Simulation summary

We ran r2SCAN+rVV10 on Ce-doped antipolar orthorhombic Pbca HfO2 with 6.25% of the cation sites occupied by Ce (lattice-matched to the polar phase's (001) plane under +3% biaxial strain, own minimum-energy orientation, cation disorder from a single Hf30Ce2O64 SQS) (remark: not checked against measurements) and found that its pseudocubic lattice parameter, shortest axis is 4.902 Å, its middle pseudocubic lattice parameter is 5.197 Å and its longest pseudocubic lattice constant is 5.409 Å.

We ran r2SCAN with half a core hole on an O atom (neighbours Ga at 1.95 Å (which has 5 O), Ga at 2.01 Å (5 O), In at 2.18 Å (6 O), In at 2.42 Å (5 O)) in a-InGaZnO (In:Ga:Zn = 2:2:1) (defect-free quenched configuration #5, spectral broadening 1 eV, measured ZnO peak used as the energy calibration standard) (remark: not checked against measurements; a learned potential made the glass) and found that its O K-edge absorption intensity at the top of peak 1 of 2 (as a cross section) is 1.10 Mb and its σ_peak (O K-edge, 2nd of 2 peaks) is 1.38 Mb.

When an O atom (bonded to 3 Ga; 3.56 Å from the defect) at an O vacancy holding one H (charge -1; as H on metal; the missing O was bonded to 2 Ga and 1 Zn; nearest metals Zn at 1.7 Å, Ga at 1.7 Å, Ga at 2.1 Å, Zn at 3.4 Å and Ga at 3.5 Å) in Ga-Zn-O in the amorphous phase (Ga:Zn at. ratio 1:1) is calculated with HSE06 on r2SCAN geometries (remark: such values missed their lab check; a learned potential made the glass; metals trap two of the electrons), the C_Q(¹⁷O) is 4.74 MHz.

When the reaction NbCp(CO)4(g) + 10/3 SiH2I2(g) → NbSi2(s) + 5/3 CH3CCH(g) + 4/3 SiI2(g) + 4 CO(g) + 1/2 H2(g) + 4 HI(g) is calculated with ωB97M(2) with measured sublimation enthalpies and rev-vdW-DF2's formation energy of the solid (remark: the same calculation in ωB97M-V missed its lab check), the change in enthalpy on reaction, ΔH, at 298 K is 6.96 eV.

We ran r2SCAN+rVV10 on the band of the O-H stretch of hydrogen-bonded OH bonded to Si (the lower in wavenumber of 2 such; one mode per cell) at the reacting site after the step Ru(chd)(CO)3 → Ru(chd)(CO)2* + CO (chd = 1,3-cyclohexadiene) on OH-terminated α-cristobalite SiO2(101) with 4.9 single Si-OH groups per nm² (in-plane cell area of 1.6 nm²) (remark: such values missed their lab check in r2SCAN+rVV10; the product may have lower forms) and found that its harmonic vibrational wavenumber ν̃ is 3682 cm^-1 and its ν̃_harm with H replaced by ²H is 2682 cm^-1.

We ran HSE06 ΔSCF on r2SCAN geometries on a La–F defect pair (La_Hf–F_i) in monoclinic HfO2 [No. 14] (charge -2, atom: O with 2 Hf at 2.00 to 2.09 Å, 1 La at 2.35 Å, 1 F at 2.38 Å and 1 O at 2.39 Å, 2.3 Å from the defect) (remark: such values missed their lab check) and found that its O 1s binding energy shift with respect to the corresponding site in the pristine bulk is -1.14 eV and its O 1s core-level binding energy shift relative to the average over O sites in the perfect crystal is -1.40 eV.

We ran optB86b-vdW on r2SCAN geometries on Co migration by the vacancy mechanism in Ni2Al3 [P-3m1] (on Al's site, paired with a vacancy of Al) (remark: not checked against measurements; the host rearranges differently round the pair and the lone vacancy; in the lowest pair an atom of Ni has filled the Al vacancy and left its own site empty) and found that its binding energy of the solute–vacancy pair (positive values mean binding) is 0.43 eV.

When RuO4 adsorbed on Si0.5Ge0.5(100), with OH on each dimer's Si and H on its Ge, on alternate sides of the row (coverage 0.82 per nm², reacted: split into RuO2 (on Ge and Si), O (on Si) and O (on Ge and Si), 2 Ru-O bonds opened) is calculated with rev-vdW-DF2//r2SCAN+rVV10 (remark: not checked against measurements; one random arrangement of the alloy; other products may be lower), the reactive adsorption energy from the gas (negative if exothermic) is -5.98 eV.

When an O atom (bonded to 3 Al at 1.78 to 2.08 Å; 1.9 Å from the defect's centre; 2.5 Å into the amorphous Al2O3 from the interface at the C face (000-1) of 4H-SiC) at an O vacancy (charge +2; 2.1 Å into the amorphous Al2O3 from the interface at the C face (000-1) of 4H-SiC) in a stack of Al2O3 layer on the 4H-SiC(0001) surface is calculated with HSE06 ΔSCF (remark: atoms' shifts narrowly missed their lab check; one small model of the interface; includes a wider rearrangement of the stack), the EB − ⟨EB⟩ for O 1s (average taken inside the amorphous Al2O3 without the defect) is 0.24 eV.

We ran DFT (r2SCAN) on a recoiling Mg atom in MgO [No. 225] (primary knock-on atom with 6 bonds to O, initial kinetic energy 74 eV, directed along [-1 0.09 0.76], 37° from head-on with a bonded neighbor, aimed 0.5 Å wide of the Mg atom 2.9 Å ahead, one 184-atom simulation at 0 K) (remark: not checked against measurements) and found that its trajectory's peak potential energy above that of the defect-free crystal is 44.89 eV.

When an H atom (of a hydroxyl; nearest O at 0.966 and 2.12 Å; its O has In at 2.12 Å (which has 6 O), In at 2.12 Å (6 O)) at interstitial H (charge +1; as a hydroxyl; nearest metals In at 2.5 Å, In at 2.5 Å, Ga at 2.5 Å, Ga at 2.5 Å and In at 2.9 Å) in a-InGaZnO (In:Ga:Zn = 2:1:1) is calculated with HSE06 on r2SCAN geometries (remark: such values missed their lab check, which had only other elements; a learned potential made the glass), the quadrupolar coupling C_Q(²H) is 0.297 MHz and the EFG asymmetry parameter η is 0.03.

We ran DFT-LDA on a parallel CdCl2 on HfSe2 bilayer at the 50% point between AbC AbC and AbC BcA stacking (atomic planes listed from the bottom, A/B/C for anions, layers strained to share one in-plane unit cell) (remark: not checked against measurements) and found that its total energy relative to the AbC AbC-stacked bilayer is 17.87 meV per unit cell, its interlayer separation measured between the facing planes of atoms is 3.068 Å and its potential step ΔV (upper minus lower vacuum) is 70.0 mV.

We ran ωB97M-V with measured sublimation enthalpies on the reaction Cu(hfac)2(g) + 14 (CH3)2NNH2(g) → Cu(s) + 14 CH3NCH2(g) + 6 HCN(g) + 4 CO(g) + 13 H2(g) + 4 N2(g) + 12 HF(g) (hfac: hexafluoroacetylacetonate) (remark: this method missed its lab check) and found that its change in enthalpy on reaction, ΔH, at 298 K is 5.28 eV.

When an ordered monolayer of the thiol C6HF5S (R-SH → RS* + H*, R = pentafluorophenyl, H* on a surface anion) on bare (10-10) surface of AlN (surface density 4.32 molecules per nm², 2 in each cell) is calculated with optB88-vdW on rev-vdW-DF2 geometries (remark: this kind of calculation missed its lab check; such changes were mostly too negative), the coating-induced vacuum level shift without band bending is 1.06 eV.

We ran DFT (r2SCAN) on amorphous indium gallium zinc oxide (In:Ga:Zn = 2:1:2 in atomic ratio) with interstitial oxygen (charge -2, as an oxide ion, with O bonded to Zn at 1.95 Å, Zn at 1.98 Å, Ga at 2.03 Å, In at 2.29 Å) (remark: a learned potential made the glass) and found that its highest harmonic wavenumber of the defect with the host atoms frozen is 564 cm^-1.

We ran DFT (r2SCAN) on a Cd–Mg defect pair (Cd_Ga–Mg_Ga) in 3C-GaP (lowest formation energy configuration for each q) (remark: not checked against measurements) and found that its P_min (q = -1, EF at VBM), lowest principal value of the elastic dipole tensor Pij (P > 0 for expansion) is 3.4 eV, its P2 (principal elastic dipole components ordered P1 ≤ P2 ≤ P3, positive = expansive), q = -1, EF = E_VBM is 11.1 eV and its maximum eigenvalue of the elastic dipole tensor Pij for q = -1 and EF = E_VBM (positive = expansive) is 11.8 eV.

When near-interfacial V_O defect with one F atom added, a-HfO2 on a-SiO2 (2.0 Å deep in a-HfO2, measured from interface 1) is calculated with HISS (remark: one site in one model; shallow levels aren't counted), the thermodynamically stable charge state for all Fermi levels in the gap of amorphous HfO2 is 1 e.

When the third transition state in the aqueous cleavage of the Ti-O bond of Ti(OH)3-OSi(OH)3 (a cluster model of a silicate of Ti) by HF (3 further explicit waters, etchant at 1 mol/L, a path on which the metal first binds the new group; at this point: Ti-O breaks) is calculated with ωB97M-V/SMD//B3LYP-D4, the intrinsic atomic orbital (IAO) charge on the Ti center is 1.43 e.

When an ordered monolayer of the thiol C7H8S (R-SH → RS* + H*, R = benzyl, H* on a surface anion) on clean alpha-Al2O3 (0001) (surface density 5.11 molecules per nm², 2 in each cell) is calculated with optB88-vdW on rev-vdW-DF2 geometries (remark: not checked against measurements), the reaction energy per molecule relative to the uncoated surface and gas-phase molecules (negative = favorable) is -2.02 eV.

We ran rev-vdW-DF2 on the band of the Ge-H stretch of GeH bonded to three Si (2 modes per cell) at the reacting site before the step H* + H* → H2(g) (at two neighbouring top atoms (Ge-H and Ge-H)) on H-covered Si(111) (1.2 nm² cell) and found that its mean bond length ⟨r⟩ of the stretching bonds is 1.556 Å.

We ran DFT (r2SCAN) on an O vacancy with added 2 H near the interface of SiO2 on the polar faces of 4H-SiC (model 3) (0.8 Å into a-SiO2 from interface 1, SiO2/4H-SiC(0001) (Si face)) (remark: one site in one model; not checked against measurements) and found that its reaction energy ΔE for passivation with H2 molecules as the atom reservoir (ΔE < 0 if exothermic, EF at midgap in 4H-SiC) is -0.48 eV.

We ran PBEsol on r2SCAN+rVV10 geometries on a polar o-phase (Pca21) Hf0.5Zr0.5O2 (001) film with 6 layers of metal ions and vacuum on both sides (polarization along c, alternating Hf and Zr planes, 1×2 surface cell, 2 × (OH⁻ on +P, H⁺ on −P), 2 Sm on Hf sites and 1 O vacancy per 53 Å² cell, dopants in the surface cation layer on the +P side) (remark: the same calculation in r2SCAN+rVV10 missed its lab check; includes a lasting rearrangement of the host; the doped film is only metastable with the dopants in the middle; includes a rearrangement of a face with the dopants in the middle) and found that its E_seg, energy with the dopants at the segregated site minus that with them at the film center is -0.350 eV per Sm.

We ran DD-PBE0 on HSE06 geometries on a Si–Ta defect pair (Si_Zr–Ta_Zr) in m-O2Zr (charge 0, spin 1/2, about C1 symmetry, nucleus: O with 3 Zr at 2.08 to 2.14 Å, 2.79 Å from the atom with the most spin) (remark: this charge is never the stable one) and found that its a_iso(¹⁷O) is -45.8 MHz, its electron–nuclear dipolar coupling constant T for ¹⁷O (A∥ = A_iso + 2T) is -4.64 MHz, its ¹⁷O quadrupole coupling constant is 0.84 MHz and its site spin magnetisation (Voronoi-cell integration) is 0.052 electrons.

When an O atom (bonded to 1 In and 2 Ga; to 2 In and 2 Ga without the defect; 3.00 Å from the defect) at interstitial H (charge -1; as H on metal; nearest metals Zn at 1.6 Å, Ga at 1.8 Å, In at 3.1 Å, In at 3.3 Å and In at 3.3 Å) in a-InGaZnO (In:Ga:Zn = 3:1:1) is calculated with DFT (r2SCAN) (remark: such values missed their lab check; a learned potential made the glass; usually not the lowest form at this charge), the C_Q(¹⁷O) is 5.55 MHz and the EFG asymmetry parameter η is 0.26.

We ran r2SCAN+rVV10 on the reaction O-H* + O-ZnCl* → (O)2Zn* + HCl (later ligand exchange; following O-H* + ZnCl2 → O-ZnCl* + HCl; the grafted Zn is bonded to one O and one OH of the surface) on hydroxylated w-ZnO(0001) with 5.6 bridging OH nm⁻² (in-plane supercell area of 1.08 nm²) (remark: the polar slab has an unscreened field; the saddle may be that of another motion; charges from the smooth valence density) and found that its Bader atomic charge on the reacting O centre at the saddle point is -1.15 e, its Bader atomic charge on the reacting H centre at the saddle point is 0.32 e and its Bader atomic charge on the reacting Cl centre at the saddle point is -0.29 e.

When a top Ag atom (originally bonded to 4 Cl) carrying 1 DME (DME = 1,2-dimethoxyethane) on AgCl(100) (surface area of 1.81 nm² per cell) is calculated with r2SCAN+rVV10 (remark: the whole slab distorted, so it may not be the real surface), the net Bader charge on the Ag atom is 0.63 e, the total ligand charge from Bader analysis is 0.04 e, the outward displacement of the Ag atom is 0.18 Å, the d_min(Ag–surface) is 2.68 Å and the remaining back-bond count of the Ag atom to the surface is 4.

We ran DD-PBE0 on hydrogen interstitial (H_i) in amorphous In-Si oxide with In:Si = 14:1 (model 2 (152 atoms/cell), Fermi level at EC, reservoir ½H2) (remark: a learned potential made the glass; the activation energy is too high, to judge by measurements on In-Ga-Zn oxides) and found that its formation plus migration energy for long-range diffusion, from the lowest-energy site, charge state +1 is 0.11 eV.

When Mo((CH3)3CN)2(N(CH3)2)2* dissociating to Mo((CH3)3CN)(N(CH3)2)2* + (CH3)3CN* on Mo(110) with θ(Si) = 11.4 nm⁻² (in-plane cell area 1.75 nm²) is calculated with harmonic transition-state theory on r2SCAN+rVV10//rev-vdW-DF2 (remark: the same calculation in rev-vdW-DF2 missed its lab check on clean surfaces' barriers; the surface itself rearranges; may be too fast, as any rise to the separated fragments isn't counted), the decadic logarithm of the forward rate coefficient in s⁻¹ at 200 °C is 3.7, the decadic logarithm of the forward rate coefficient in s⁻¹ at 300 °C is 5.4, the decadic logarithm of the forward rate coefficient in s⁻¹ at 400 °C is 6.6 and the log10 of the probability of reaction per surface impingement from the gas at 300 °C is 0.0.

When MoSi2 deposited by thermal ALD (MoF6 pulse, then SiH2I2 pulse) on Mo/Si-terminated tetragonal MoSi2(110) (doses: 10 Pa for 2 s then 100 Pa for 10 s, with 5 s purges) is calculated with a mean-field microkinetic model on r2SCAN+rVV10//rev-vdW-DF2 (worse than guessing on published processes) (remark: this model missed its lab check; some by-products' volatility is assumed; saturation is unsure, as dense layers rebuild the surface; self-limited growth; the amount may depend on the film's assumed reach), the net Mo loading per cycle at T = 300 °C is 0.58 atoms/nm², the net Si loading per cycle at T = 300 °C is 1.2 atoms/nm², the net Mo loading per cycle at T = 400 °C is 2.3 atoms/nm² and the net Si loading per cycle at T = 400 °C is 4.6 atoms/nm².

When the reaction CH3OH* → CH2OH* + H* on Ru(0001) precovered with 2.9 tmm per nm² (1.02 nm² cell, tmm: trimethylenemethane) is calculated with optB88-vdW//rev-vdW-DF2 (remark: the same calculation in rev-vdW-DF2 missed its lab check on clean surfaces' barriers), the intrinsic activation energy of the surface step, from the adsorbed reactant is 0.98 eV, the Ea of the reverse step, with the products adsorbed apart as the reference is 0.59 eV and the ETS − E(gas-phase reactant) is 0.65 eV.

When cation-codoped polar orthorhombic ZrO2 containing Ga (3.12% of cation sites) and V (3.12% of cation sites) (cell and ions relaxed to zero stress, single Zr30GaVO64 SQS cell, single-domain state, 1 along the long axis, 3 along P measured from the fluorite phase) is calculated with hybrid DFT (HSE06) (remark: not checked against measurements), the piezoelectric coefficient d33 is -1.9 pm/V, the piezoelectric coefficient d31 is -8.7 pm/V, the piezoelectric coefficient d32 is -2.1 pm/V, the piezoelectric coefficient d15 is -9.9 pm/V, the piezoelectric coefficient d24 is 9.2 pm/V and the effective piezoelectric coefficient d33,f of a clamped film along c is -4.34 pm/V.

When a substitutional Zn impurity at the Ti site in C2SiTi3 [No. 194] (lowest-energy inequivalent site) is calculated with DFT (r2SCAN), the Bader charge on Zn is 0.73 e, the Zn magnetic moment is 0 μB, the Ω_rel is 1.3 Å3, the minimum Zn-C distance is 2.12 Å and the minimum Zn-Si distance is 2.73 Å.